Simulation summary

Q: What does HSE give for CrB-type YGe in Cmcm (r2SCAN structure, axes c < a < b)?
A: The specific Sharvin conductance, (111) plane is 0.494 ×10¹⁵ S/m².

Q: What does RPBE give for A15 Mo3Al in Pm-3n (remark: not checked against measurements)?
A: The specific Sharvin conductance, (001) plane is 0.555 ×10¹⁵ S/m², the specific Sharvin conductance, (110) plane is 0.488 ×10¹⁵ S/m², the specific Sharvin conductance, (111) plane is 0.497 ×10¹⁵ S/m² and the orientation-averaged ballistic conductance per unit area is 0.514 ×10¹⁵ S/m².

Q: What does GGA-PBEsol give for Ni2LuGe2 in I4/mmm, no. 139 (relaxed using the r2SCAN functional)?
A: The specific Sharvin conductance, (001) plane is 0.786 ×10¹⁵ S/m², the specific Sharvin conductance, (100) plane is 0.643 ×10¹⁵ S/m², the specific Sharvin conductance, (110) plane is 0.623 ×10¹⁵ S/m², the specific Sharvin conductance, (101) plane is 0.689 ×10¹⁵ S/m² and the specific Sharvin conductance, (111) plane is 0.651 ×10¹⁵ S/m².

Task: estimate the HSE result for Cu3Au-type Pt3Sc (relaxed using the r2SCAN functional).
Answer: specific Sharvin conductance, (001) plane 0.687 ×10¹⁵ S/m², specific Sharvin conductance, (110) plane 0.705 ×10¹⁵ S/m² and specific Sharvin conductance, (111) plane 0.739 ×10¹⁵ S/m²

Q: What does LAK give for Zn7Ru9Sb8 in Fm-3m, no. 225 (relaxed using the r2SCAN functional)?
A: The specific Sharvin conductance, (001) plane is 0.186 ×10¹⁵ S/m², the specific Sharvin conductance, (110) plane is 0.183 ×10¹⁵ S/m² and the specific Sharvin conductance, (111) plane is 0.187 ×10¹⁵ S/m².

Task: estimate the r2SCAN + spin-orbit coupling result for Heusler InNi2Mg (relaxed using the r2SCAN functional).
Answer: specific Sharvin conductance, (001) plane 0.953 ×10¹⁵ S/m², specific Sharvin conductance, (110) plane 0.976 ×10¹⁵ S/m² and specific Sharvin conductance, (111) plane 1.02 ×10¹⁵ S/m²

Task: estimate the r²SCAN result for Cu2GeS3 (copper germanium sulphide) in Imm2, no. 44 (r2SCAN cell and atomic positions, with b > c > a) (remark: its Fermi surface is small, so slight doping could change this greatly; it has a gap, or nearly one, in some functional, so may be no metal).
Answer: specific Sharvin conductance, (001) plane 0.00859 ×10¹⁵ S/m², specific Sharvin conductance, (100) plane 0.0172 ×10¹⁵ S/m², specific Sharvin conductance, (010) plane 0.00590 ×10¹⁵ S/m², specific Sharvin conductance, (110) plane 0.0165 ×10¹⁵ S/m², specific Sharvin conductance, (101) plane 0.0149 ×10¹⁵ S/m² and specific Sharvin conductance, (011) plane 0.00839 ×10¹⁵ S/m²

Task: estimate the r²SCAN result for spinel copper cobalt sulfide (relaxed using the r2SCAN functional).
Answer: specific Sharvin conductance, (001) plane 0.359 ×10¹⁵ S/m², specific Sharvin conductance, (110) plane 0.373 ×10¹⁵ S/m² and specific Sharvin conductance, (111) plane 0.373 ×10¹⁵ S/m²